With HISS, we obtain for interstitial H near the interface of SiO2 on GaN(1-100) (1.9 Å into the amorphous SiO2 from interface 2, bonded to 1 O at charge +1, bonded to 1 Si at charge -1) (remark: one site in one model; shallow levels aren't counted; its depth differs with its charge) a lowest-energy charge state with the Fermi level at the GaN valence band edge of 1 e and a stable charge state for the Fermi level at the GaN conduction band minimum of -1 e.